With PBEsol, we obtain for a Hg_{Au} center in orthorhombic BeAuSb [Cmc21, No. 36] (1 of 8 replaced) a substitutional energy of 1.02 eV. Calculations on a Ta_{W} center in tetragonal ordered W0.5Mo0.5O3 [P4cc, No. 103] (1 of 4 replaced) with PBE (remark: doubtful: it includes the strain energy of another functional's geometry) yield a substitutional energy of -0.41 eV.